Simulation summary

## Pd$_2$Rh$_3$ (R$\bar{3}$m, No. 166)
r2SCAN+rVV10 results
mass density: 12.36 g cm⁻³
E$_{hull}$ (compound itself excluded from the hull): 30 meV atom⁻¹
cohesive energy: 5.24 eV per atom
Fermi-level density of states: 1.29 per eV per atom

## MoP$_2$O$_7$ (Pa$\bar{3}$, No. 205)
r2SCAN+U results
mass density: 3.16 g cm⁻³

## pyrochlore lanthanum zirconate
r2SCAN results
mass density: 6.01 g cm⁻³
E$_{hull}$ (compound itself excluded from the hull): -56 meV atom⁻¹
cohesive energy: 7.35 eV per atom
lab value: density = 6.07 g/cm³ (pyrochlore, single crystal, X-ray density, X-ray diffraction)

## Ca7CuNi12O32 (Cm)
r2SCAN+U results
mass density: 4.57 g cm⁻³
E$_{hull}$ (compound itself excluded from the hull): 53 meV atom⁻¹

## Ge$_8$Te$_7$S (R3m, No. 160)
r2SCAN+rVV10 results
mass density: 5.89 g cm⁻³
E$_{hull}$ (compound itself excluded from the hull): 48 meV atom⁻¹
cohesive energy: 3.37 eV per atom

## Sc$_2$GeSe (I4$_1$/amd, No. 141)
r2SCAN+rVV10 results
mass density: 4.88 g cm⁻³
E$_{hull}$ (compound itself excluded from the hull): -2 meV atom⁻¹
cohesive energy: 5.25 eV per atom
Fermi-level density of states: 0.14 per eV per atom

## HfFeAs (Pnma)
r2SCAN results
mass density: 11.04 g cm⁻³
E$_{hull}$ (compound itself excluded from the hull): 103 meV atom⁻¹
cohesive energy: 5.30 eV per atom
Fermi-level density of states: 0.39 per eV per atom

## NiCrTe4 (C2/m)
r2SCAN+rVV10 results
mass density: 6.93 g cm⁻³
E$_{hull}$ (compound itself excluded from the hull): 37 meV atom⁻¹
cohesive energy: 3.39 eV per atom
Fermi-level density of states: 0.37 per eV per atom